Computed values

Within r2SCAN-D4//ωB97X-D3(BJ), gaseous AlF2Cl (name: chlorodifluoroaluminium) (remark: this method's mean absolute error is over its lab check's limit) is found to have a vertical ionization energy of 12.46 eV.
A Mo atom (in Cl4Mo; bonded to 4 Cl, and to N of the surface) of the adsorbed product of the step N-H* + MoCl5 → N-MoCl4* + HCl on (0001) surface of β-Si₃N₄ with NH₂ and NH coverages of 6.0 and 6.0 nm⁻² (coverage = 0.67/nm2) was studied in HSE06 ΔSCF on r2SCAN+rVV10 geometries (remark: its lab check passed, but had no case like this; its calibration, in a metal, may not carry over; the product may have lower forms; about the mean of a spin-split line; functionals disagree widely; less sure for a transition metal in a compound), where its core-level Mo 3d5/2 binding energy (from the vacuum level of the adsorbate-free surface, calibrated to one measured line) equals 234.89 eV.
Within rev-vdW-DF2//r2SCAN+rVV10, the reaction HF(g) → F(surface) + 1/2 H2(g) on F-covered diamond(100) at 7.9 F atoms/nm², starting from the clean (2×1) symmetric-dimer surface (1.01 nm² supercell) (remark: r2SCAN+rVV10 missed its lab check on metals; r2SCAN+rVV10's magnetism here may be an artefact) is found to have a mean reaction energy (from zero up to this coverage) of -1.05 eV.
Nb on In's site in ZnInGaO4 (space group R3m) (ordered model, charge +2, no free-carrier scattering, averaged over directions) was studied in HSE06 (partly with r2SCAN force constants) + T-matrix and Boltzmann transport (remark: the same calculation in r2SCAN missed its lab check on dopants that give free carriers; the defect's scattering is probably a little low; the change in the bonds probably reaches beyond the atoms calculated; the real, disordered material conducts heat much less well), where its lattice thermal conductivity at 300 K (1e17 defects/cm³) equals 25.4 W/(m K), its lattice thermal conductivity at 300 K (1e18 defects/cm³) equals 25.3 W/(m K), its lattice thermal conductivity at 300 K (1e19 defects/cm³) equals 24.4 W/(m K), its lattice thermal conductivity at 300 K (1e20 defects/cm³) equals 20.2 W/(m K) and its lattice thermal conductivity at 300 K (1e21 defects/cm³) equals 12.3 W/(m K).
Within transition-state theory on r2SCAN+rVV10, HfCl4 adsorbed on a full inhibitor layer of butylphosphonic acid (bound by BuPO3H2 → PC4H10O3* + ½ H2; 5.6 per nm²) on clean TiN(100) surface (A = 1.78 nm², P = 10 Pa) (remark: not checked against measurements; its electronic state is in doubt; with estimated vibrations) is found to have a log10 of the equilibrium fractional coverage by the intact molecule, ignoring reactions (250 °C) of -10.3.
The reaction Mo(C6H6)2 → Mo(C6H6)* + C6H6 at a full inhibitor layer of aniline (bound by aniline + OH* → C6H6N* + H2O; 4.5 per nm²), less one molecule per cell, on non-crystalline Al₂O₃ with 7.2 surface OH groups per square nanometer (surface cell area 1.11 nm²) was studied in rev-vdW-DF2//r2SCAN+rVV10 (remark: not checked against measurements; from a constrained structure, not a true saddle; one patch of a glass that a learned potential made; the constraint may raise the top; the slab has a lower form), where its activation barrier (from the adsorbed state) equals 5.13 eV.
ilmenite-type LaScO3 (stress-free, space group R-3) was studied in HSE06 on r2SCAN+rVV10 geometries (remark: not checked against measurements; the ilmenite-type cell's phonons weren't tested), where its theoretical band gap equals 5.60 eV.
5-atom Mo cluster on the unpassivated (001) surface of β-Mo₂N-type tetragonal W₂N (most stable of the structures adsorbed flat) was studied in PBEsol (remark: the surface is metastable, as it has a lower form), where its shortest Mo-Mo distance within the cluster equals 2.43 Å, its shortest distance to a surface N atom equals 2.01 Å, its net Bader charge on the cluster equals 0.31 e, its net Hirshfeld spin moment on the cluster equals 0.0 μB and its adhesion energy against the free cluster frozen in this shape (positive if bound) equals 18.44 eV.
S–H bond cleavage on electron attachment to gas-phase SH giving H⁻ and neutral S was studied in PBE0-D3(BJ)//ωB97X-D3(BJ) (remark: not checked against measurements), where its thermochemical threshold energy at 0 K equals 3.02 eV.
As on the Si site at the (114)[1-10] symmetric tilt grain boundary in C11b MoSi₂ (one solute per 0.81 nm² of boundary area) was studied in RPBE (remark: not checked against measurements; the fracture surfaces are metastable), where its Rice-Wang change in the work of separation per solute atom (negative if embrittling) (solute at its most stable site on either fracture surface) equals -1.29 eV.
interstitial O in amorphous In2O3 (at a site where it rests at charge 0 as a peroxide ion, with O bonded to In at 2.16 Å, In at 2.22 Å, and O bonded to In at 2.11 Å, In at 2.33 Å, In at 2.53 Å) was studied in HSE06 (relaxed in HSE06) (remark: a learned potential made the glass; not checked against measurements, and a related check on crystals missed; the RPA puts such levels lower in energy; one site in one model), where its transition level below conduction band (0/-2) equals 0.32 eV.
Li₂LaTa₂O₇ (space group I4/mmm, no. 139) (r2SCAN-optimized geometry) was studied in HSE06 + Boltzmann transport with a constant mean free path (remark: the same calculation in r2SCAN missed its lab check; the mean Hall coefficient's sign depends on the scattering that is assumed; so anisotropic that a polycrystal's value can lie far from the mean; numerically unsure, as it hardly conducts in one direction), where its ordinary weak-field Hall coefficient at 295 K (negative if electron-like) (field along a) equals -5.00 ×10⁻¹⁰ m³/C, its ordinary weak-field Hall coefficient at 295 K (negative if electron-like) (field along c) equals -8.93 ×10⁻¹⁰ m³/C and its ordinary weak-field Hall coefficient at 295 K (negative if electron-like) (averaged over directions) equals -6.31 ×10⁻¹⁰ m³/C.
An inhibitor layer of acetylacetone (enol) (bound by Hacac + OH* → C5H7O2* + H2O) on methylated a-SiO₂ representing SiOCH, with surface densities of 2.8 nm⁻² for Si-CH₃ and 1.4 nm⁻² for OH (surface cell area 1.45 nm²) was studied in ωB97M-V//r2SCAN+rVV10 (remark: r2SCAN+rVV10 missed its lab check on layers' densities and losses; another form might fill its gaps; one patch of a glass that a learned potential made; the slab may have a lower form; this layer may not form), where its reaction energy per added molecule (from 0 to 0.7 per nm²) equals -0.12 eV and its reaction energy per added molecule (from 0.7 to 1.4 per nm²) equals 1.12 eV.
Within rev-vdW-DF2, the saddle-point configuration for an inward N hop at the Si-terminated TaSi₂(10-12) surface (N areal density 1.0 × 10¹⁴ cm⁻², lowest-energy subsurface site no deeper than 2.15 Å ↔ lowest-energy site at 2.15–4.3 Å depth) (remark: the saddle leads to a state with a displaced host atom) is found to have a largest displacement of a host atom of 2.26 Å and a strain energy of the host lattice of 3.64 eV.
Within r2SCAN with half a core hole, an O atom (neighbours Zn at 1.98 Å (which has 4 O), In at 2.14 Å (6 O), In at 2.23 Å (6 O), In at 2.24 Å (6 O)) in amorphous In-Ga-Zn oxide (In:Ga:Zn = 3:1:2) (defect-free, quenched sample 2, 1 eV broadening, energy scale calibrated to ZnO's measured peak) (remark: such values missed their lab check; a learned potential made the glass) is found to have an onset of the O K-edge absorption (where the cross-section reaches 0.25 Mb) of 531.58 eV, a centroid of the O K-edge absorption (over 528 to 548 eV) of 538.50 eV, a peak energy of the O K-edge absorption (1st of 6 peaks) of 533.3 eV, a peak energy of the O K-edge absorption (2nd of 6 peaks) of 534.5 eV, a peak energy of the O K-edge absorption (3rd of 6 peaks) of 536.5 eV and a peak energy of the O K-edge absorption (4th of 6 peaks) of 537.9 eV.
AlF* dissociation to Al* and F* on Al-terminated Al₃Ti(110) was studied in RPBE//rev-vdW-DF2 (remark: this method puts whole depositions too far uphill), where its reaction energy (each species adsorbed separately) equals 0.38 eV.
Within rev-vdW-DF2//r2SCAN+rVV10, the reaction SiH2Cl2(g) → SiHCl2* + H* (dissociative adsorption) at two neighbouring rebonded atoms at a step's foot (bare Si and bare Si) on clean Si(001)-2×1 with rebonded SB steps (4.73 nm² cell) (remark: not checked against measurements; the steps were kept buckled, though a level form with spins is lower in some methods) is found to have an adsorption energy before reaction (negative if bound) of -0.63 eV.
Within r2SCAN, Sb on In's site in zinc-blende InP (space group F-43m) (charge +2, atom: P with 1 Sb at 2.52 Å and 3 In at 2.63 Å, 2.5 Å from the defect) is found to have a Bader charge of P (ground state) of -0.72 e and a change in the Bader charge of P (from the perfect crystal) of 0.10 e.
the oxidation by CH3COOOH in aqueous solution of the Ge–Si bond in SiGe under native oxide (modeled as a Ge(OSiH₃)₃-SiH₃ cluster) (reactants plus 3 explicit H2O, etchant conc. 1 M, multistep oxidative route) was studied in ωB97M-V/SMD//B3LYP-D4 (remark: this method missed its lab check; no saddle was found, so a constrained structure stands in for it), where its electronic energy of the first transition state relative to the separated reactants (Si-O forms) equals -22.7 kJ/mol.
Within HSE06, the F_{N} defect in wurtzite gallium nitride (space group P6₃mc, no. 186) (energetically preferred configuration in each charge state) (remark: not checked against measurements) is found to have a change in formation energy at a hydrostatic volume change of -1.5% (charge +2, Fermi level at the valence band top) of 125 meV, a change in formation energy at a hydrostatic volume change of +1.5% (charge +2, Fermi level at the valence band top) of -125 meV, a change in formation energy at -2% biaxial strain in the (001) plane (charge +2, Fermi level at the valence band top) of 381 meV, a change in formation energy at +2% biaxial strain in the (001) plane (charge +2, Fermi level at the valence band top) of -128 meV, a change in formation energy at -1% strain under uniaxial stress along [100] in the most favourable orientation (charge +2, Fermi level at the valence band top) of 139 meV and a change in formation energy at +1% strain under uniaxial stress along [100] in the most favourable orientation (charge +2, Fermi level at the valence band top) of 4 meV.
Ruddlesden-Popper Ba4Zr3O10 (stress-free, space group I4/mmm, the ideal Ruddlesden-Popper cell's axes a ≤ b, single domain at 0 K and fixed strain) was studied in r2SCAN+rVV10 with PBEsol's Born charges and ε∞, where its static permittivity along a equals 44.7, its static permittivity along b equals 44.7 and its static permittivity along c equals 27.5.
Within HSE06 on r2SCAN geometries, an O atom (neighbours Zn at 1.95 Å (which has 5 O), In at 2.02 Å (5 O), In at 2.34 Å (6 O); 1.89 Å from the defect) at an O vacancy (charge +2; the missing O was bonded to 3 In and 1 Ga; nearest metals In at 2.1 Å, In at 2.5 Å, In at 2.5 Å, Ga at 2.8 Å and Ga at 3.7 Å) in amorphous multicomponent oxide with In, Ga and Zn cations in a mole ratio of 3:2:1 (remark: such values missed their lab check; a learned potential made the glass) is found to have a quadrupole coupling C_Q of ¹⁷O of 5.70 MHz and a field-gradient asymmetry η of 0.21.
bond cleavage in SiI₂CH₃* to yield CH₃* and SiI₂* on the Si-terminated TiSi(210) slab (bulk cell with b < c < a) was studied in harmonic transition-state theory on optB88-vdW//rev-vdW-DF2 (remark: the same calculation in rev-vdW-DF2 missed its lab check on barriers; further bonds break past the saddle), where its log10 of the forward rate constant in s⁻¹ (200 °C) equals -5.7, its log10 of the forward rate constant in s⁻¹ (300 °C) equals -2.4 and its log10 of the forward rate constant in s⁻¹ (400 °C) equals -0.1.
Within r2SCAN+rVV10, the reaction SiH3* + H* → SiH2* + H2(g) (elimination from an adsorbed fragment; the group's H leaves with the other site's H) at two bonded surface atoms (Ge-SiH3 and Ge-H) on otherwise hydrogen-covered germanium (110) surface (1.36 nm² supercell) is found to have a H-H distance at the transition state (a bond that the reaction forms) of 0.83 Å, a Si-H distance at the transition state (a bond that the reaction breaks) of 2.06 Å, a Ge-H distance at the transition state (a bond that the reaction breaks) of 2.21 Å and a lower bound on the transition state's imaginary frequency of 313 cm-1.
gaseous GaH2(OH) was studied in PBE0-D3(BJ), where its dipole moment equals 1.50 D, its HOMO energy equals -8.58 eV, its theoretical HOMO-LUMO gap equals 7.33 eV, its zero-point energy equals 70.8 kJ/mol, its standard entropy at 298 K equals 263 J/(mol K) and its harmonic wavenumber of the strongest infrared band equals 682 cm-1.
the reaction Ru(cyclo[CH2CHCHCHCHCH])(cymene)* → Ru(cymene)* + cyclo[CH2CHCHCHCHCH]* on Ru(10-11) (cymene: p-cymene) was studied in optB88-vdW//rev-vdW-DF2 (remark: the same calculation in rev-vdW-DF2 missed its lab check; the barrier may be too low, as DFT didn't follow the whole path; the barrier may be far too high, as the path may not begin at the reactant's lowest pose), where its activation barrier from the adsorbed reactant equals 0.71 eV.
Within LAK on r2SCAN geometries, hexagonal SiC (4H, P6₃mc) with 1.3×10²¹ In atoms/cm³ occupying 2.78% of the C positions (neutral impurity under periodic boundary conditions, hexagonal-layer site surrounded by 4 Si, site-symmetry group 3m, cell held at the undoped r2SCAN lattice, without spin-orbit coupling) (remark: not checked against measurements; another form is close in energy, and other methods may prefer it) is found to have a share of the conduction band edge on In of 7.2 % and a spin splitting of the conduction band edge (minority minus majority) of 0.031 eV.
Within scalar-relativistic Hartree-Fock, a pair of neutral Be and Na atoms in vacuum (different orbitals for different spins, lowest state found) (remark: unlike r2SCAN's) is found to have a net number of unpaired spins (0.07 Å apart) of 3, a net number of unpaired spins (0.1 Å apart) of 3, a net number of unpaired spins (1.2 Å apart) of 3 and a net number of unpaired spins (1.3 Å apart) of 3.
tmm adsorbed on Mo(111) (tmm: trimethylenemethane) was studied in rev-vdW-DF2, where its net Bader charge on the adsorbate equals -0.93 e, its work function change on adsorption (one adsorbate per 1.2 nm²) equals -0.24 eV and its highest harmonic wavenumber of the adsorbate equals 3037 cm-1.
The reaction SiH3* → SiH2* + H* (decomposition of an adsorbed fragment; the group's H moves to a surface C atom that is two bonds from its site) at two neighbouring atoms of a step's edge (C-SiH3 and bare C) on 4H-polytype SiC, (0001) surface with bilayer steps, remaining dangling bonds terminated by H (2.62 nm² supercell) was studied in transition-state theory on RPBE//r2SCAN+rVV10 (remark: r2SCAN+rVV10 missed its lab check on barriers), where its log10 of the rate constant of crossing the barrier in s⁻¹ (1100 °C) equals 10.9, its log10 of the rate constant of crossing the barrier in s⁻¹ (1350 °C) equals 11.2 and its log10 of the rate constant of crossing the barrier in s⁻¹ (1600 °C) equals 11.5.
Within RPBE on r2SCAN geometries, aluminum diffusion by exchange with a vacancy in pentatitanium trisilicide (space group P6₃/mcm, no. 193) (substituting for Ti, as a complex with a vacant Ti site) (remark: the same calculation in r2SCAN missed its lab check) is found to have an activation energy of diffusion at a fixed vacancy concentration of 2.29 eV.
scission of surface-bound CHCCCHCHC into surface-bound CCHCHC and CHC on Ir(211) predosed with O to 5.5 atoms/nm² (supercell area of 1.09 nm²) was studied in r2SCAN+rVV10//rev-vdW-DF2 (remark: not checked against measurements), where its reaction energy (each species adsorbed separately) equals -0.84 eV.